First-principles data

1. NaCdSb (space group P63mc), temperature: 300: PET-OMAD, anharmonic (SCPH), static frequency at 300 K (on a structure that the potential relaxed and DFT didn't) static frequency of the lowest Γ-point optical phonon at room temperature from SCPH with a machine-learned potential 57 cm⁻¹
2. ZnKP (space group P6_3/mmc): r2SCAN electron effective mass for density of states calculations 0.49 m₀, lightest principal electron mass 0.33 m₀, m*e along the heaviest axis 0.56 m₀, energy separation to the next conduction band at the CBM 0.85 eV, hole density-of-states effective mass 1.27 m₀, minimum eigenvalue of the hole effective-mass tensor 0.31 m₀